Computed values

| crystal | space group | system | observed | theory | remark | result |
|---|---|---|---|---|---|---|
| AlTaO$_4$ | C2/m, no. 12 | - | - | DFT-PBEsol | - | hole mass (harmonic mean over directions) 2.629 m_e |
| Pb3Ga5 | C222 | - | - | DFT-r2SCAN | - | density 8.416 g/cm³; mean distance to the nearest neighbour 2.862 Å; lattice constant a 3.449 Å; lattice constant b 10.29 Å; lattice constant c 10.79 Å; mean distance from the Ga site to its 6 nearest neighbours 2.849 Å |
| LiAg3 | I4/mmm | - | - | DFT (LDA) | - | volume 15 Å³/atom |
| Na$_2$TlScBr$_6$ | Fm$\bar{3}$m, no. 225 | under 8 GPa pressure | - | CHGNet 0.3.0 (machine-learned potential) | - | volume 29 Å³/atom |
| KTaO3 | Amm2 | - | KTaO3 (Pm-3m): band gap = 3.4 eV | DFT-r2SCAN | - | theoretical band gap 2.6 eV |
| PdO$_2$ | P4$_2$/mnm, no. 136 | under 8 GPa pressure | - | DFT-PBE | - | volume 11 Å³/atom |
| WSSe | P$\bar{6}$m2, no. 187 | - | - | optB88-vdW | doubtful: it includes the strain energy of another functional's geometry | energy of formation -0.8 eV/atom |
| KCdSb | P4/nmm, no. 129 | (001) plane strained biaxially by -2% | - | DFT-r2SCAN | without LO-TO splitting | top optical phonon 153 cm-1 |
| IrNiGeSi | P2$_1$/m, no. 11 | - | - | DFT-PBE | - | volume 14 Å³/atom |
| NiCd$_3$ | Pm$\bar{3}$m, no. 221 | - | - | PET-OMat-S (machine-learned potential) | - | volume 18 Å³/atom |
| La$_2$NiSiO$_6$ | P4/mmm, no. 123 | under 6 GPa pressure | - | DFT-PBEsol | not the ground state | net moment 0.0 μB/atom |
| ordered Mg$_{0.5}$Zn$_{0.5}$O | P3m1, no. 156 | (10$\bar{1}$0) plane strained biaxially by +1% | - | GLLB-SC | doubtful | hole mass (harmonic mean over directions) 0.975 m_e |